Relaxed structures from a DFT study of these cases:
- Ag in place of one Mo atom in the top plane of the Mo(100) surface
- Ag in place of one Mo atom 1.4 Å below the Mo(100) surface
- Ag in place of one Mo atom 3.0 Å below the Mo(100) surface
- Ag in place of one Mo atom 4.6 Å below the Mo(100) surface

They can include metastable forms, forms that only their symmetry keeps from distorting, and reference structures, such as a clean host or a free molecule. Many lattices were held, and may come from another functional. Learned potentials proposed many of the starting structures, and made any amorphous part.

A slab (1 Ag and 55 Mo atoms), relaxed in rev-vdW-DF2 with the first 16 atoms held:
56
Lattice="8.9059 0 0 0 8.9059 0 0 0 22.9" pbc="T T F"
Mo 2.227 0 5.5
Mo 6.679 0 5.5
Mo 0 2.227 5.5
Mo 4.453 2.227 5.5
Mo 2.227 4.453 5.5
Mo 6.679 4.453 5.5
Mo 0 6.679 5.5
Mo 4.453 6.679 5.5
Mo 0 0 7.074
Mo 4.453 0 7.074
Mo 2.227 2.227 7.074
Mo 6.679 2.227 7.074
Mo 0 4.453 7.074
Mo 4.453 4.453 7.074
Mo 2.227 6.679 7.074
Mo 6.679 6.679 7.074
Mo 2.226 0.001 8.617
Mo 6.68 0.001 8.617
Mo 0 2.226 8.61
Mo 4.453 2.226 8.626
Mo 2.226 4.452 8.617
Mo 6.68 4.452 8.617
Mo 0 6.679 8.626
Mo 4.453 6.679 8.64
Mo 2.23 2.226 10.212
Mo 6.676 2.227 10.212
Mo 0 4.457 10.212
Mo 4.453 4.463 10.213
Mo 2.236 6.679 10.214
Mo 6.67 6.679 10.214
Mo 0 8.902 10.212
Mo 4.453 8.896 10.214
Mo 0 2.226 11.743
Mo 4.453 2.227 11.761
Mo 2.23 4.456 11.759
Mo 6.676 4.456 11.759
Mo 0 6.68 11.761
Mo 4.453 6.679 11.81
Mo 2.23 8.903 11.76
Mo 6.676 8.903 11.759
Mo 0 0.007 13.386
Mo 4.453 0.03 13.375
Mo 2.219 2.226 13.386
Mo 6.686 2.227 13.386
Mo 0 4.446 13.385
Mo 4.453 4.423 13.375
Mo 2.197 6.679 13.375
Mo 6.709 6.679 13.375
Mo 0 2.227 14.738
Mo 2.237 4.463 14.749
Mo 6.668 4.463 14.748
Mo 2.237 8.895 14.749
Mo 6.669 8.895 14.748
Mo 4.453 2.227 14.759
Mo 0 6.68 14.759
Ag 4.453 6.68 15.121

A slab (1 Ag and 55 Mo atoms), relaxed in rev-vdW-DF2 with the first 16 atoms held:
56
Lattice="8.9059 0 0 0 8.9059 0 0 0 22.9" pbc="T T F"
Mo 2.227 0 5.5
Mo 6.679 0 5.5
Mo 0 2.227 5.5
Mo 4.453 2.227 5.5
Mo 2.227 4.453 5.5
Mo 6.679 4.453 5.5
Mo 0 6.679 5.5
Mo 4.453 6.679 5.5
Mo 0 0 7.074
Mo 4.453 0 7.074
Mo 2.227 2.227 7.074
Mo 6.679 2.227 7.074
Mo 0 4.453 7.074
Mo 4.453 4.453 7.074
Mo 2.227 6.679 7.074
Mo 6.679 6.679 7.074
Mo 2.227 0.004 8.624
Mo 6.679 0.001 8.634
Mo 0.004 2.226 8.624
Mo 4.449 2.226 8.624
Mo 2.227 4.449 8.624
Mo 6.679 4.452 8.634
Mo 0.001 6.679 8.634
Mo 4.452 6.679 8.634
Mo 0.004 0.004 10.208
Mo 4.449 0.004 10.208
Mo 2.227 2.226 10.246
Mo 6.679 2.226 10.186
Mo 0.004 4.449 10.208
Mo 4.449 4.449 10.208
Mo 2.226 6.68 10.186
Mo 6.68 6.679 10.198
Mo 2.227 0.017 11.776
Mo 0.017 2.226 11.776
Mo 4.436 2.226 11.776
Mo 2.227 4.436 11.776
Mo 6.679 4.487 11.788
Mo 4.488 6.679 11.787
Mo 8.871 6.679 11.788
Mo 6.679 8.871 11.787
Mo 6.68 2.226 13.219
Mo 2.227 6.68 13.219
Mo 0.042 0.043 13.393
Mo 4.41 0.042 13.393
Mo 0.043 4.41 13.392
Mo 4.41 4.411 13.393
Mo 6.679 6.68 13.403
Ag 2.227 2.226 13.763
Mo 6.679 0.135 14.807
Mo 6.679 4.316 14.808
Mo 0.137 6.679 14.809
Mo 4.32 6.678 14.807
Mo 4.888 2.227 14.907
Mo 8.473 2.229 14.907
Mo 2.223 4.886 14.906
Mo 2.224 8.471 14.906

A slab (1 Ag and 55 Mo atoms), relaxed in rev-vdW-DF2 with the first 16 atoms held:
56
Lattice="8.9059 0 0 0 8.9059 0 0 0 22.9" pbc="T T F"
Mo 2.227 0 5.5
Mo 6.679 0 5.5
Mo 0 2.227 5.5
Mo 4.453 2.227 5.5
Mo 2.227 4.453 5.5
Mo 6.679 4.453 5.5
Mo 0 6.679 5.5
Mo 4.453 6.679 5.5
Mo 0 0 7.074
Mo 4.453 0 7.074
Mo 2.227 2.227 7.074
Mo 6.679 2.227 7.074
Mo 0 4.453 7.074
Mo 4.453 4.453 7.074
Mo 2.227 6.679 7.074
Mo 6.679 6.679 7.074
Mo 2.226 0 8.63
Mo 6.681 0 8.624
Mo 4.453 2.228 8.623
Mo 8.904 2.226 8.621
Mo 2.228 4.453 8.627
Mo 4.453 6.678 8.623
Mo 8.904 6.68 8.621
Mo 6.682 4.453 8.662
Mo 0.007 0 10.219
Mo 4.443 0 10.216
Mo 2.227 2.219 10.22
Mo 6.677 2.176 10.188
Mo 0.059 4.453 10.185
Mo 4.405 4.453 10.191
Mo 2.227 6.687 10.22
Mo 6.677 6.73 10.188
Mo 2.221 0 11.783
Mo 6.688 0 11.773
Mo 4.462 2.235 11.778
Mo 8.886 2.245 11.769
Mo 2.233 4.453 11.783
Ag 6.704 4.453 11.761
Mo 4.462 6.671 11.778
Mo 8.886 6.661 11.769
Mo 4.48 0 13.359
Mo 8.902 0 13.394
Mo 2.205 2.236 13.381
Mo 6.667 2.188 13.427
Mo 0.058 4.453 13.434
Mo 4.444 4.453 13.421
Mo 2.206 6.67 13.381
Mo 6.668 6.718 13.427
Mo 2.458 0 14.826
Mo 6.817 0.002 14.83
Mo 4.239 2.163 14.823
Mo 8.786 2.219 14.788
Mo 2.457 4.453 14.848
Mo 6.84 4.453 14.767
Mo 4.241 6.742 14.823
Mo 8.786 6.688 14.788

A slab (1 Ag and 55 Mo atoms), relaxed in rev-vdW-DF2 with the first 16 atoms held:
56
Lattice="8.9059 0 0 0 8.9059 0 0 0 22.9" pbc="T T F"
Mo 2.227 0 5.5
Mo 6.679 0 5.5
Mo 0 2.227 5.5
Mo 4.453 2.227 5.5
Mo 2.227 4.453 5.5
Mo 6.679 4.453 5.5
Mo 0 6.679 5.5
Mo 4.453 6.679 5.5
Mo 0 0 7.074
Mo 4.453 0 7.074
Mo 2.227 2.227 7.074
Mo 6.679 2.227 7.074
Mo 0 4.453 7.074
Mo 4.453 4.453 7.074
Mo 2.227 6.679 7.074
Mo 6.679 6.679 7.074
Mo 2.227 0 8.63
Mo 6.681 0 8.622
Mo 4.453 2.228 8.624
Mo 8.904 2.227 8.617
Mo 2.228 4.453 8.627
Mo 4.453 6.678 8.624
Mo 8.904 6.679 8.617
Mo 6.682 4.453 8.661
Mo 0.01 0 10.226
Mo 4.446 0 10.219
Mo 2.227 2.219 10.22
Mo 6.678 2.175 10.19
Mo 0.059 4.453 10.189
Mo 4.405 4.453 10.189
Mo 2.227 6.687 10.22
Mo 6.678 6.731 10.19
Mo 2.218 0 11.787
Mo 6.696 0 11.765
Mo 4.466 2.235 11.779
Mo 8.887 2.245 11.76
Mo 2.226 4.453 11.784
Ag 6.702 4.452 11.759
Mo 4.466 6.671 11.779
Mo 8.887 6.662 11.761
Mo 4.492 0 13.361
Mo 8.892 0 13.408
Mo 2.194 2.235 13.375
Mo 6.691 2.183 13.439
Mo 4.447 4.453 13.408
Mo 2.194 6.67 13.375
Mo 6.691 6.722 13.438
Mo 0.035 4.453 13.456
Mo 6.712 0 14.813
Mo 4.215 2.181 14.83
Mo 8.866 2.213 14.78
Mo 6.745 4.453 14.751
Mo 4.215 6.727 14.83
Mo 8.863 6.697 14.781
Mo 2.479 8.905 14.835
Mo 2.458 4.453 14.854

A slab (1 Ag and 55 Mo atoms), relaxed in rev-vdW-DF2 with the first 16 atoms held:
56
Lattice="8.9059 0 0 0 8.9059 0 0 0 22.9" pbc="T T F"
Mo 2.227 0 5.5
Mo 6.679 0 5.5
Mo 0 2.227 5.5
Mo 4.453 2.227 5.5
Mo 2.227 4.453 5.5
Mo 6.679 4.453 5.5
Mo 0 6.679 5.5
Mo 4.453 6.679 5.5
Mo 0 0 7.074
Mo 4.453 0 7.074
Mo 2.227 2.227 7.074
Mo 6.679 2.227 7.074
Mo 0 4.453 7.074
Mo 4.453 4.453 7.074
Mo 2.227 6.679 7.074
Mo 6.679 6.679 7.074
Mo 2.273 0 8.591
Mo 6.635 0 8.596
Mo 4.452 2.235 8.634
Mo 8.904 2.272 8.593
Mo 2.237 4.453 8.634
Mo 6.674 4.453 8.633
Mo 8.904 6.634 8.593
Mo 4.452 6.671 8.634
Ag 0.007 0 10.207
Mo 4.456 0 10.218
Mo 2.205 2.208 10.214
Mo 6.698 2.208 10.215
Mo 4.455 4.453 10.222
Mo 8.904 4.453 10.226
Mo 2.205 6.698 10.213
Mo 6.698 6.698 10.215
Mo 2.289 0.001 11.814
Mo 6.645 0.001 11.833
Mo 4.451 2.235 11.778
Mo 8.901 2.285 11.822
Mo 2.24 4.453 11.772
Mo 6.673 4.453 11.784
Mo 8.902 6.621 11.821
Mo 4.451 6.672 11.777
Mo 0.03 0 13.311
Mo 4.468 0 13.393
Mo 2.213 2.233 13.38
Mo 6.647 2.239 13.386
Mo 0.033 4.453 13.411
Mo 4.463 4.453 13.388
Mo 2.214 6.674 13.38
Mo 6.647 6.668 13.385
Mo 2.399 0.005 14.816
Mo 6.963 0 14.831
Mo 4.257 2.199 14.811
Mo 8.682 2.166 14.827
Mo 2.411 4.455 14.805
Mo 6.891 4.454 14.819
Mo 4.258 6.706 14.81
Mo 8.681 6.734 14.827
